compound & symmetry & case & functional & remark & result \\
\hline
a-HfO$_2$ slab with 6.7 surface OH per nm² & - & reaction [CH3O3S]* + HfCl4 → Cl* + [CH3O3S]HfCl3* at a full inhibitor layer of methanesulfonic acid (bound by MeSO3H + OH* → CH3SO3* + H2O; 4.2 per nm²), less one molecule per cell,, lateral cell area: 1.19 nm² & rev-vdW-DF2//r²SCAN+rVV10 & not checked against measurements; one patch of a glass that a learned potential made; other bonds change too; the reference layer relaxed to a lower form & transition-state energy referenced to the reactants at infinite separation -0.20 eV; activation barrier relative to the adsorbed state 0.75 eV; final-state energy with products adsorbed, relative to reactants at infinite separation -0.57 eV \\
single Ru adatom on the Re(0001) surface & - & - & r²SCAN+rVV10 & this method missed its lab check on barriers & lowest-barrier direction's hop activation energy 0.512 eV \\
reactant complex of the gas-phase reaction HN(CH3)2 + Si(OCH3)(OSiH3)3 → CH3OH + Si(OSiH3)3(N(CH3)2) & - & singlet; second reactant: a molecular model of a methoxy group; surface modeled: silica & ωB97X-D3(BJ) & - & interatomic distance R(H-N) for the bond cleaved during the reaction 1.01 Å; MBO(H–N) for the bond broken during the reaction 0.95; interatomic distance R(Si-O) for the bond cleaved during the reaction 1.63 Å; MBO(Si–O) for the bond broken during the reaction 1.23; d(H–O) for the bond formed by the reaction 2.49 Å; H–O Mayer BO (bond made in the reaction) 0.00 \\
thin melt-quenched TaN liner on bcc Mo(211) & - & surface cell of 146 Å², layer of 44 atoms/nm², ensemble average over 2 samples & DFT (r2SCAN) & not checked against measurements; a learned potential made the layer & share of surface-reflected electrons that conserve k∥ 0.26; electron interband reflection coefficient 0.45 \\
amorphous SiOCN with 11% H (modelled as Si40O40N18C10H14) & - & reaction Si-C + NH3 → Si-NH2 + H-C of one molecule with one Si-C bond, at one 1.98 Å bond picked for a low transition state and for a low product, with the attacked Si bonded to 2 O, 1 N and 1 C, and the leaving C to 2 H and 2 Si at angles of 97°, 109° and 140° to the bond & PBE0-D3(BJ) on r²SCAN+rVV10 geometries & the same calculation in r2SCAN+rVV10 missed its lab check on reaction energies; the glass is a bond-switching model & E(product) − E(empty glass) − E(free molecule) -2.72 eV \\
reaction in which peracetic acid oxidizes the Ge–Si bond of the SiGe model cluster GeH(GeH$_3$)(SiH$_3$)–SiH$_3$ in water & - & 3 extra explicit waters, c(etchant) = 1 mol/L, oxidation in one step & LC-ωPBE-D3(BJ)/SMD//B3LYP-D4 & this method missed its lab check & ΔG(separated reactants → reactant complex) at 25 °C 18.2 kJ mol⁻¹; Gibbs energy of the transition state relative to the separated reactants (Ge-O forms, Si-O forms, Ge-Si breaks, O-O breaks and H transfer, 25 °C) 128.1 kJ/mol; product-complex free energy at 25 °C, referenced to the free reactants -393.6 kJ mol⁻¹ \\
gaseous TeHI⁺ & - & doublet, cation of: hydridoiodotellurium & ωB97X-D3(BJ) & - & zero-point vibrational energy (ZPVE) 0.193 eV \\
the gas-phase dissociation Ta(NtBu)(OH)2⁺ → Ta(OH)2⁺ + NtBu & - & - & ωB97M-V//ωB97X-D3(BJ) & not checked against measurements; a ground state's spin is unsure & dissociation energy at 0 K 5.71 eV \\
loss of one H atom from adsorbed CH$_2$CHCC to the Mo(321) surface, leaving CHCHCC* and H* & - & - & r²SCAN+rVV10//rev-vdW-DF2 & the same calculation in rev-vdW-DF2 missed its lab check & forward activation barrier from the adsorbed reactant 0.59 eV \\
surface reaction cyclo[C(CH$_3$)(SiH$_3$)CHCHCHCH](ads) → cyclo[C(CH$_3$)(SiH$_2$)CHCHCHCH](ads) + H(ads) on PtSi(011) (Si termination, b < a < c setting) & - & - & harmonic transition-state theory on rev-vdW-DF2 & this method missed its lab check on barriers; the barrier may be too low, as DFT didn't follow the whole path & log10 of the forward rate constant in s⁻¹ at 200 °C 9.2; log10 of the forward rate constant in s⁻¹ at 300 °C 9.7; log10 of the forward rate constant in s⁻¹ at 400 °C 10.0; log10 of the site-normalized backward rate constant in s⁻¹ at unit coverages, 300 °C -0.1; log10 of the reactive sticking probability at 300 °C 0.0 \\
Ga–Rh pair (neutral atoms, isolated) & - & lowest electronic state obtained, classical binary collision, repulsive part of the potential only, energy in the centre-of-mass frame & scalar-relativistic r²SCAN & not checked against measurements & diffusion cross section at 100 eV 4.24 Å²; diffusion cross section at 300 eV 2.70 Å²; diffusion cross section at 1000 eV 1.47 Å²; diffusion cross section at 3000 eV 0.798 Å² \\
polar Pca2₁ phase of HfO$_2$ with 12.5 cat.% Eu and compensating vacancies on 3.12% of O sites & - & mechanically free, single Hf$_{28}$Eu$_4$O$_{62}$ SQS, monodomain, long axis as 1, polarization as 3, sign of P taken from the fluorite reference & hybrid DFT (HSE06) & not checked against measurements & piezoelectric charge coefficient (d33) -1.0 pm/V; piezoelectric charge coefficient (d31) -0.8 pm/V; piezoelectric charge coefficient (d32) -2.1 pm/V; piezoelectric charge coefficient (d15) 0.8 pm/V; piezoelectric charge coefficient (d24) 7.1 pm/V; substrate-clamped piezoelectric response d33,f along c -1.87 pm/V \\
monoclinic HfZrO$_4$ (HZO) & Pc, No. 7 & H–Al complex (H$_{\mathrm{i}}$–Al$_{\mathrm{Zr}}$), orthorhombic (polar), alternately stacked (001) planes of Hf and Zr, defect charge 0, C1 point symmetry & RPBE at r²SCAN's lattice & further local modes may be missing & H–O bond length at the defect 0.987 Å; H...O separation between the hydrogen of the defect and the closest acceptor it points towards 1.804 Å \\
reaction Ir(C2H4)2(Cp)* + H* → Ir(C2H4)2* + CpH* on Si-terminated IrSi(011) (axes b < a < c) & - & - & harmonic transition-state theory on RPBE//rev-vdW-DF2 & the path may rise further; only an estimate, as no saddle converged & log10 of the site-normalized backward rate constant in s⁻¹ at unit coverages, 300 °C -14.6 \\
gas-phase dissociative ionization e⁻ + GeCpMe3 → GeMe3⁺ + Cp + 2 e⁻ & - & - & r²SCAN-D4//ωB97X-D3(BJ) & not checked against measurements & thermochemical threshold E$_{th}$(0 K) 8.93 eV \\
L21 Ni$_2$ZrAl & - & (111) surface orientation, in-plane transport direction orthogonal to [10$\bar{1}$], no grain boundaries, purely diffuse surface scattering & RPBE + a Boltzmann size-effect model & not checked against measurements; its bulk resistivity comes from a calculation that missed its lab check; the lattice has imaginary phonons at 295 K in one or more functionals & resistivity of a 5 nm wide square wire at 295 K 81.2 μΩ-cm; resistivity of a 10 nm wide square wire at 295 K 69.7 μΩ-cm; resistivity of a 20 nm wide square wire at 295 K 64.3 μΩ-cm \\